Simulation summary

Task: estimate the LAK result for fluorite-type LuH$_{2}$ (No. 225) (r2SCAN-optimized geometry).
Answer: average Fermi velocity 8.17 ×10⁵ m/s

Q: What does r2SCAN + SOC give for tetragonal Bi$_{2}$Pd (r2SCAN-optimized geometry) (remark: without dispersion, so weakly bound layers or chains may lie too far apart; the lattice has imaginary phonons at 295 K in one or more functionals)?
A: The average Fermi velocity is 7.09 ×10⁵ m/s.

Task: estimate the r2SCAN + SOC result for Ga$_{3}$Nb$_{2}$Hf$_{3}$ (No. 193) (r2SCAN-optimized geometry).
Answer: average Fermi velocity 3.99 ×10⁵ m/s

Q: What does DFT-HSE06 give for Chevrel-phase Mo$_{3}$Se$_{4}$ (r2SCAN-optimized geometry) (remark: this method found a gap on its coarse mesh, which may be false)?
A: The average Fermi velocity is 2.22 ×10⁵ m/s.

Task: estimate the DFT-PBEsol result for InIrLi$_{2}$ (No. 216) (r2SCAN-optimized geometry).
Answer: average Fermi velocity 8.41 ×10⁵ m/s

Task: estimate the r2SCAN + SOC result for SnCuZr (No. 62) (r²SCAN geometry, b < a < c setting).
Answer: average Fermi velocity 4.45 ×10⁵ m/s

Q: What does DFT-r2SCAN give for C15 LaPt2 (Fd-3m) (r2SCAN structure)?
A: The average Fermi velocity is 5.01 ×10⁵ m/s.

Task: estimate the DFT-PBEsol result for L12 Pt$_{3}$Lu (r2SCAN-optimized geometry).
Answer: average Fermi velocity 5.04 ×10⁵ m/s

Task: estimate the LAK result for CaNiGa2 (Cmcm) (r2SCAN structure, axes a < c < b).
Answer: average Fermi velocity 6.64 ×10⁵ m/s

Task: estimate the DFT-PBEsol result for PtBiTe (No. 198) (r2SCAN-optimized geometry) (remark: without dispersion, so weakly bound layers or chains may lie too far apart).
Answer: average Fermi velocity 5.75 ×10⁵ m/s

Task: estimate the DFT-PBEsol result for Sn$_{3}$Sr (No. 166) (r2SCAN-optimized geometry).
Answer: average Fermi velocity 5.76 ×10⁵ m/s

Q: What does LAK give for Ru$_{3}$Y$_{2}$Ge$_{5}$ (No. 72) (at the r2SCAN equilibrium geometry, lattice constants ordered c < a < b)?
A: The average Fermi velocity is 3.84 ×10⁵ m/s.